First-principles data

* monoclinic SnSi₄Ge₂C (space group Cm), (001) in-plane biaxial strain of -4.5%: GFN1-xTB (tight binding) min. optical phonon freq. at Γ (imag. as negative) 40.60 cm^-1
* trigonal strontium calcium oxide SrCa₂O₃ (space group P-3m1): SOGGA11 min. optical phonon freq. at Γ (imag. as negative) 100.4 cm^-1, average ε∞ 4.026, long-wavelength index of refraction (isotropic average) 2.006, signed birefringence (nε − nω) -0.003
* rhombohedral YZnSbS (space group R-3m): r²SCAN+D3(BJ) min. optical phonon freq. at Γ (imag. as negative) 35.54 cm^-1
* BeZnSeTe (space group P3m1), at 0.5 GPa: GGA-PBEsol (remark: doubtful: the differences between the cells may be largely numerical noise or rounding) min. optical phonon freq. at Γ (imag. as negative) 59.37 cm^-1